{"compound": "cubic tellurium", "space_group": "Pm-3m", "system": "(001) surface, 13.0 Å film", "method": "DFT-HSE06", "remark": "doubtful: it includes the strain energy of another functional's geometry", "surface energy [J/m2]": 0.15}
{"compound": "Cs2UO4", "space_group": "I4/mmm", "system": "(100) surface, 4.4 Å film", "method": "DFT-HSE06", "surface energy [J/m2]": 0.41}
{"compound": "tetragonal Ti5NiGa4", "space_group": "P4/mmm", "system": "(110) surface, 7.8 Å film", "method": "DFT (LDA)", "remark": "doubtful: it includes the strain energy of another functional's geometry", "surface energy [J/m2]": 1.93}
{"compound": "cubic MgZrPtAg", "space_group": "F-43m", "system": "(110) surface, 7.0 Å film", "method": "DFT-HSE06", "remark": "doubtful: it includes the strain energy of another functional's geometry", "surface energy [J/m2]": 1.29}
{"compound": "tetragonal Nd2Fe2O3Se2", "space_group": "I4/mmm", "system": "(100) surface, 3.9 Å film", "method": "DFT-r2SCAN", "surface energy [J/m2]": 0.75}
{"compound": "Zr3PtPd2Al3", "space_group": "P-62m", "system": "(10-10) surface, 6.0 Å film", "method": "PET-OMat-S (machine-learned potential)", "surface energy [J/m2]": 1.73}
{"compound": "monoclinic ordered MoP1.5As0.5", "space_group": "Cm", "system": "(010) surface, 9.4 Å film", "method": "DFT-HSE06", "remark": "doubtful: it includes the strain energy of another functional's geometry", "surface energy [J/m2]": 2.52}
{"compound": "tetragonal HgP2", "space_group": "P43212", "system": "(001) surface, 9.8 Å film", "method": "DFT-PBEsol", "surface energy [J/m2]": 0.41}
{"compound": "trigonal Sr2Ni4GeSi", "space_group": "P-3m1", "system": "(10-10) surface, 3.5 Å film", "method": "WC", "remark": "doubtful: it includes the strain energy of another functional's geometry", "surface energy [J/m2]": 1.82}
{"compound": "monoclinic Au2GaTe3", "space_group": "Cc", "system": "(010) surface, 19.7 Å film", "method": "PET-OMAD-S (machine-learned potential)", "surface energy [J/m2]": 0.26}
{"compound": "tetragonal Pd2AuCu3", "space_group": "P4/mmm", "system": "(110) surface, 8.6 Å film", "method": "SOGGA", "remark": "doubtful: it includes the strain energy of another functional's geometry", "surface energy [J/m2]": 1.69}
{"compound": "ReGaSi", "space_group": "P4/nmm", "system": "(110) surface, 11.2 Å film", "method": "HSEsol", "remark": "doubtful: it includes the strain energy of another functional's geometry", "surface energy [J/m2]": 2.56}
{"compound": "Y2ZnSn", "space_group": "P21/m", "system": "(100) surface, 11.2 Å film", "method": "DFT (LDA)", "remark": "doubtful: it includes the strain energy of another functional's geometry", "surface energy [J/m2]": 1.33}
{"compound": "orthorhombic SnSTe", "space_group": "Imma", "system": "(110) surface, 8.3 Å film", "method": "DFT-PBEsol", "surface energy [J/m2]": 0.28}
{"compound": "rhombohedral Fe2CoNi", "space_group": "R3m", "system": "(11-20) surface, 7.4 Å film", "method": "DFT-PBEsol", "remark": "doubtful: the cells may differ in a second way, such as a distortion that only some of them made, so their differences needn't come from the stated change", "surface energy [J/m2]": 2.69}
{"compound": "triclinic LaO2", "space_group": "P-1", "system": "(100) surface, 8.8 Å film", "method": "vdW-DF2", "remark": "doubtful: it includes the strain energy of another functional's geometry", "surface energy [J/m2]": 0.88}